Simulation summary

amorphous Ta2O5 with 4.7 OH per nm², reaction O-H* + Ru(EtCp)2 → O-Ru(EtCp)* + EtCpH (Ru(EtCp)2 = bis(ethylcyclopentadienyl)ruthenium) at a full inhibitor layer of (dimethylamino)trimethylsilane (bound by SiMe3(NMe2) + H* → SiC3H9* + C2H7N; 3.9 per nm²), 1.27 nm² cell, gas at 10 Pa; transition-state theory on r²SCAN+rVV10 (remark: not checked against measurements; crowded by its periodic images; from a constrained structure, not a true saddle; one patch of a glass that a learned potential made; the slab has a lower form; with estimated vibrations); log10 A (s⁻¹), reaction from the adsorbed state, 250 °C 12.0; log10(k/s⁻¹) from the adsorbed state at 250 °C -53.5
amorphous Al2O3 with 7.2 OH per nm², reaction [C5H5N]* + Mo(CO)6 → [C5H5N]Mo(CO)5* + CO at a full inhibitor layer of pyridine (bound by pyridine → pyridine*; 0.9 per nm²), 1.11 nm² cell, gas at 10 Pa; transition-state theory on r²SCAN+rVV10 (remark: not checked against measurements; from a constrained structure, not a true saddle; one patch of a glass that a learned potential made; the slab has a lower form; with estimated vibrations); log10 A (s⁻¹), reaction from the adsorbed state, 250 °C 12.3; log10(k/s⁻¹) from the adsorbed state at 250 °C -10.3
amorphous HfO2 with 6.7×10¹⁴ OH/cm², reaction O-H* + Hf(MeCp)2Me2 → O-Hf(MeCp)2Me* + CH4 (Hf(MeCp)2Me2 = dimethylbis(methylcyclopentadienyl)hafnium) at a full inhibitor layer of aniline (bound by aniline + OH* → C6H6N* + H2O; 4.2 per nm²), 1.19 nm² cell, gas at 10 Pa; transition-state theory on r²SCAN+rVV10 (remark: not checked against measurements; crowded by its periodic images; from a constrained structure, not a true saddle; one patch of a glass that a learned potential made; with estimated vibrations); log10 A (s⁻¹), reaction from the adsorbed state, 250 °C 11.3; log10(k/s⁻¹) from the adsorbed state at 250 °C -37.1
amorphous SiO2 with 4.1×10¹⁴ OH/cm², reaction MoF6 → MoF5* + F* at a full inhibitor layer of trimethoxy(propyl)silane (bound by Si(nPr)(OMe)3 + H* → SiC5H13O2* + CH4O; 2.8 per nm²), 1.45 nm² cell, gas at 10 Pa; transition-state theory on r²SCAN+rVV10 (remark: not checked against measurements; an inhibitor lifts off the surface, over an unknown barrier; an unconfirmed saddle; includes a rearrangement of the surface; one patch of a glass that a learned potential made; the slab has a lower form; with estimated vibrations); log10 A (s⁻¹), reaction from the adsorbed state, 400 °C 12.4; log10(k/s⁻¹) from the adsorbed state at 400 °C 1.9
clean W(110), reaction [C2H3O2]* + Mo(NtBu)2(NMe2)2 → NMe2* + [C2H3O2]Mo(NtBu)2(NMe2)* (Mo(NtBu)2(NMe2)2 = bis(tert-butylimido)bis(dimethylamido)molybdenum) at a full inhibitor layer of acetic acid (bound by AcOH → C2H3O2* + ½ H2; 7.4 per nm²), less one molecule per cell,, 1.48 nm² cell, gas at 10 Pa; transition-state theory on r²SCAN+rVV10 (remark: not checked against measurements; from a constrained structure, not a true saddle; with estimated vibrations); log10 A (s⁻¹), reaction from the adsorbed state, 250 °C 9.3; log10(k/s⁻¹) from the adsorbed state at 250 °C -37.6
clean (100) surface of TiN, reaction MoO2Cl2 → MoO2Cl* + Cl* at a full inhibitor layer of butylphosphonic acid (bound by BuPO3H2 → PC4H10O3* + ½ H2; 5.6 per nm²), less one molecule per cell,, 1.78 nm² cell, gas at 10 Pa; transition-state theory on r²SCAN+rVV10 (remark: not checked against measurements; the adsorbed precursor is ionized, so this holds only at about one per cell; with estimated vibrations); log10 A (s⁻¹), reaction from the adsorbed state, 400 °C 10.5; log10(k/s⁻¹) from the adsorbed state at 400 °C 4.2
clean Mo(110), reaction MoO2Br2 → MoOBr2* + O*, 1.12 nm² cell, gas at 10 Pa; transition-state theory on r²SCAN+rVV10 (remark: this method missed its lab check on sticking probabilities; a higher saddle may lie on the way; a structure isn't fully relaxed; an unconfirmed saddle; the adsorbed molecule has a nearly broken bond; with estimated vibrations); log10 A (s⁻¹), reaction from the adsorbed state, 250 °C 12.9; log10(k/s⁻¹) from the adsorbed state at 250 °C 11.6
amorphous Si3N4 surface with 4.3 NH2 nm⁻² and 4.3 NH nm⁻², reaction Ru(chd)(CO)3 → Ru(chd)(CO)2* + CO (Ru(chd)(CO)3 = tricarbonyl(1,3-cyclohexadiene)ruthenium) at a full inhibitor layer of acetylacetone (enol) (bound by Hacac + NH2* → C5H7O2* + NH3; 3.4 per nm²), less one molecule per cell,, 1.16 nm² cell, gas at 10 Pa; transition-state theory on r²SCAN+rVV10 (remark: not checked against measurements; a lower path may exist; from a constrained structure, not a true saddle; its edge-sharing tetrahedra may be unusually reactive; one patch of a glass that a learned potential made; the slab has a lower form; with estimated vibrations); log10 A (s⁻¹), reaction from the adsorbed state, 250 °C 13.4; log10(k/s⁻¹) from the adsorbed state at 250 °C -9.8
clean Ru(0001), reaction Ta(NMe2)5 → Ta(NMe2)4* + NMe2* (Ta(NMe2)5 = pentakis(dimethylamido)tantalum) at a full inhibitor layer of acetylacetone (enol) (bound by Hacac → C5H7O2* + ½ H2; 2.5 per nm²), 1.57 nm² cell, gas at 10 Pa; transition-state theory on r²SCAN+rVV10 (remark: not checked against measurements; from a constrained structure, not a true saddle; the inhibitors move aside, over an unknown barrier; with estimated vibrations); log10 A (s⁻¹), reaction from the adsorbed state, 250 °C 9.0; log10(k/s⁻¹) from the adsorbed state at 250 °C -16.9
H-passivated Si(100)-2×1 with each dimer atom bonded to one H, reaction Si-H* + EtOH → Si-OEt* + H2 (EtOH = ethanol), 1.18 nm² cell, gas at 10 Pa; transition-state theory on r²SCAN+rVV10 (remark: this method missed its lab check on sticking probabilities; with estimated vibrations); log10 A (s⁻¹), reaction from the adsorbed state, 250 °C 11.7; log10(k/s⁻¹) from the adsorbed state at 250 °C -0.7
clean Cu(111), reaction imidazole → N2C3H3* + H* (by N-H scission), 0.88 nm² cell, gas at 10 Pa; transition-state theory on r²SCAN+rVV10 (remark: this method missed its lab check on sticking probabilities; with estimated vibrations); log10 A (s⁻¹), reaction from the adsorbed state, 250 °C 12.6; log10(k/s⁻¹) from the adsorbed state at 250 °C 2.7
bare C54-phase TiSi2(001), reaction Ru(dmpd)2 → Ru(dmpd)* + dmpd* (with further changes of bonds; Ru(dmpd)2 = bis(2,4-dimethylpentadienyl)ruthenium), 1.57 nm² cell, gas at 10 Pa; transition-state theory on r²SCAN+rVV10 (remark: this method missed its lab check on sticking probabilities; a higher saddle may lie on the way; crowded by its periodic images; includes a rearrangement of the surface; other bonds change too; the adsorbed molecule has a nearly broken bond; the saddle may be that of another motion; the slab has a lower form; with estimated vibrations); log10 A (s⁻¹), reaction from the adsorbed state, 250 °C 11.6; log10(k/s⁻¹) from the adsorbed state at 250 °C -4.8
clean Co(0001), reaction Ru(tmm)(CO)3 → Ru(tmm)(CO)2* + CO* (Ru(tmm)(CO)3 = tricarbonyl(trimethylenemethane)ruthenium), 0.84 nm² cell, gas at 10 Pa; transition-state theory on r²SCAN+rVV10 (remark: this method missed its lab check on sticking probabilities; the adsorbed molecule has a nearly broken bond); log10 A (s⁻¹), reaction from the adsorbed state, 250 °C 13.5; log10(k/s⁻¹) from the adsorbed state at 250 °C 10.5
Cu2O(100) with 5.6 bridging OH per 100 Å² (model for the native oxide on copper), reaction O-[C3H9Si]* + Ru(EtCp)2 → O-Ru(EtCp)* + [C3H9Si]EtCp (Ru(EtCp)2 = bis(ethylcyclopentadienyl)ruthenium) at a full inhibitor layer of (dimethylamino)trimethylsilane (bound by SiMe3(NMe2) + H* → SiC3H9* + C2H7N; 2.8 per nm²), 1.43 nm² cell, gas at 10 Pa; transition-state theory on r²SCAN+rVV10 (remark: not checked against measurements; from a constrained structure, not a true saddle; with estimated vibrations); log10 A (s⁻¹), reaction from the adsorbed state, 250 °C 14.0; log10(k/s⁻¹) from the adsorbed state at 250 °C -39.2
amorphous TiO2 with 4.1×10¹⁴ OH/cm², reaction C6H11* + H2 → C6H12 + H* at a full inhibitor layer of 3-hexyne (bound by hexyne + H* → C6H11*; 2.7 per nm²), 1.46 nm² cell, gas at 10 Pa; transition-state theory on r²SCAN+rVV10 (remark: this method missed its lab check on layers' densities and losses; one patch of a glass that a learned potential made; with estimated vibrations); log10 A (s⁻¹), reaction from the adsorbed state, 250 °C 10.1; log10(k/s⁻¹) from the adsorbed state at 250 °C -19.0